DFT results

## Ir on Pt's site in free-standing monolayer 1T-PtSe2
r²SCAN+rVV10 results
remark: not checked against measurements
formation energy when neutral (from fcc Ir and fcc Pt): 0.91 eV

## a free-standing (100) film of 6 cation layers cut from antipolar orthorhombic (Pbca) ZrO2, indexed on a 10.1 × 5.3 × 5.1 Å cell, with 1 × (3 O replaced by 2 N) on each face per 27 Å² cell
r²SCAN+rVV10 results
remark: the same calculation in HSE06 missed its lab check; the k-mesh can miss a band edge
E_vac − E_VBM(bulk) averaged over both surfaces: 6.13 eV

## B + Rb system (two neutral atoms in free space), lowest-energy state found, separate α and β spatial orbitals
scalar-relativistic r²SCAN results
difference between the numbers of majority- and minority-spin electrons at 0.4 Å: 2
difference between the numbers of majority- and minority-spin electrons at 0.45 Å: 2
difference between the numbers of majority- and minority-spin electrons at 0.5 Å: 2
difference between the numbers of majority- and minority-spin electrons at 0.6 Å: 2
difference between the numbers of majority- and minority-spin electrons at 0.7 Å: 2
difference between the numbers of majority- and minority-spin electrons at 0.8 Å: 2

## gas-phase dissociation Ni(EtCp)2 → Ni(EtCp) + EtCp
ωB97M-V//ωB97X-D3(BJ) results
remark: not checked against measurements
dissociation energy at 0 K: 3.46 eV